First-principles data

We ran DFT-PBE on a neutral aluminum monovacancy (site 1 of 2) in AlGa2P3 (space group #156) (supercell size: 36 atoms, reference: pure elements) and found that its E_form is 4.94 eV.
When a neutral hafnium monovacancy (site 1 of 2) in ordered Hf0.75Zr0.25O2 (space group #121) (supercell size: 24 atoms, reference: pure elements) is calculated with DFT-PBEsol (remark: doubtful: the cell may not be fully relaxed), the E_form is 17.07 eV.
We ran DFT-PBEsol on a neutral aluminum-on-arsenic antisite defect in AlInAsP (space group #25) (supercell size: 32 atoms, reference: pure elements) and found that its E_form is 3.04 eV.
When a neutral As-on-In antisite in InGaAs2 (space group P3m1) (36-atom cell, from the pure elements) is calculated with PBE+D3 (remark: doubtful: it includes the strain energy of another functional's geometry), the E_form is 1.27 eV.
We ran DFT-PBE on a neutral carbon monovacancy (site 1 of 2) in W2Nb3C2N3 (space group #156) (supercell size: 40 atoms, reference: pure elements) and found that its E_form is 3.12 eV.
When a neutral indium monovacancy (site 2 of 3) in ordered In0.75Ga0.25Se (space group #156) (supercell size: 32 atoms, reference: pure elements) is calculated with PBE+D3(BJ), the E_form is 2.21 eV.
When a neutral zirconium-on-silicon antisite defect (site 1 of 2) in ZrHfSi2O8 (space group #119) (supercell size: 36 atoms, reference: pure elements) is calculated with DFT-r2SCAN (remark: doubtful: it includes the strain energy of another functional's geometry), the E_form is 1.10 eV.
We ran SevenNet-0+D3(BJ) (machine-learned potential) on a neutral nitrogen monovacancy (next to 3 Ge and 1 Mg) in MgGeN2 (space group #156) (biaxial ε_∥ = +2%, (0001) plane in the ordered lattice's basis, cell size 36 atoms, μ_i at pure-element values) and found that its E_form is 2.06 eV.